First-principles data

bare wurtzite ZnO(10-10), ordered monolayer of the carboxylic acid C3H6O2 (R-COOH → RCOO* + H*, R = ethyl, H* on a surface anion), 2.98 molecules per nm², 1 per cell | rev-vdW-DF2 (remark: not checked against measurements) | average reaction energy per adsorbate (uncoated surface and gas as reference, negative = favourable) -2.42 eV | area-normalized reaction energy with respect to the uncoated substrate and the vapor (negative values favorable) -7.2 eV/nm²
β-Si<sub>3</sub>N<sub>4</sub>(0001) with 6.0 Si-H and 6.0 NH per nm², etch step (*N)2(*NH)SiH + HF(g) + NH3(g) → (*N)(*NH)SiHF + *NH + NH3(g) (HF breaking the Si-N back bond (to *N), with NH3 as the proton's relay), A<sub>cell</sub> = 1.50 nm² | transition-state theory on HSE06-D3(BJ)//r2SCAN+rVV10 with a ωB97M-V cluster correction (remark: r2SCAN+rVV10 missed its lab check on barriers) | log10 of the forward rate constant (s⁻¹) at 25 °C, starting from the adsorbed reactant -8.3 | log10 of the forward rate constant (s⁻¹) at 250 °C, starting from the adsorbed reactant -0.1 | log10 of the forward rate constant (s⁻¹) at 600 °C, starting from the adsorbed reactant 4.2
Ge<sub>4</sub>SeS<sub>3</sub> (space group P-1), Ni interstitial defect, chemically ordered alloy, growth conditions giving the lowest formation energy, Δμ(Ni) = -0.74 eV with respect to elemental Ni | r2SCAN+rVV10 with HSE06 band edges (remark: a lower state may be missing; not converged with the cell's size; not checked against measurements) | defect formation energy at the valence band maximum (q = +3) 0.77 eV
reaction of WH<sub>3</sub>F<sub>3</sub> with H<sub>2</sub> to form WH<sub>4</sub>F<sub>2</sub> and HF in the gas phase | r2SCAN-D4//ωB97X-D3(BJ) (remark: the same calculation in ωB97M-V missed its lab check on activation energies; the saddle lies below the separated products) | 298 K activation enthalpy for the singlet channel measured from the separated-reactant asymptote 109.6 kJ mol⁻¹